Computed values

| Crystal | System | Functional | Remark | Core-level O 1s binding energy (from the vacuum level of the adsorbate-free surface, calibrated to one measured line) [eV] | Core-level O 1s binding-energy shift (relative to the substrate's own line) [eV] |
|---|---|---|---|---|---|
| a-SiO2 (4.1 OH/nm²) | surface O atom (bonded to H and Si, and to Al of the adsorbate; donating an H bond to O; 0.1 Å below the adsorbate-free surface's top heavy atom) beside intact adsorbed AlMe3, coverage = 0.69/nm2 | PBEsol ΔSCF on r2SCAN+rVV10 geometries | its lab check passed, but had no case like this; one small patch, and a learned potential made the glass; the surface is metastable, as it has a lower form; at best metastable, as a reacted form is lower | 538.67 | 0.51 |